Calculated properties

| Crystal | Symmetry | System | Functional | Remark | Result |
|---|---|---|---|---|---|
| Heusler ScCu2Ga | Fm-3m | r2SCAN structure | r2SCAN + SOC | - | ballistic conductance per area (across the (001) plane) 0.555 ×10¹⁵ S/m²; ballistic conductance per area (across the (110) plane) 0.566 ×10¹⁵ S/m²; ballistic conductance per area (across the (111) plane) 0.600 ×10¹⁵ S/m² |
| interstitial Li in a-SiCN:H with 39 at.% H | - | Fermi level at mid-gap | r2SCAN+rVV10 on r2SCAN geometries | not checked against measurements; the glass is a bond-switching model | most stable charge state 1 e |
| heavily doped InGaZnO4 (R3m) in which 3.1×10²¹ tin atoms per cm³ replace 25% of the gallium atoms | - | crystal with Ga and Zn in separate layers, periodic array of neutral dopants, at the undoped r2SCAN lattice, no spin-orbit coupling | LAK on r2SCAN geometries | not checked against measurements | number of free electrons per dopant 1 |
| silicon nitride wet-etch step in which water, aided by H3PO4, cleaves the Si-N bond of the model cluster Si(NH2)2F-NH2 in aqueous solution | - | 3 further explicit waters, etchant at 1 mol/L, associative path | r2SCAN-D4/SMD//B3LYP-D4 | this method missed its lab check | Gibbs energy of the reactant complex relative to the separated reactants (25 °C) -2.0 kJ/mol; Gibbs energy of the first transition state relative to the separated reactants (Si-O forms, 25 °C) 11.1 kJ/mol; Gibbs energy of the first intermediate relative to the separated reactants (adduct, 25 °C) -21.2 kJ/mol; Gibbs energy of the second intermediate relative to the separated reactants (adduct, 25 °C) -8.5 kJ/mol; Gibbs energy of the second transition state relative to the separated reactants (2 H transfers, 25 °C) -18.2 kJ/mol; Gibbs energy of the third intermediate relative to the separated reactants (adduct, 25 °C) -80.9 kJ/mol |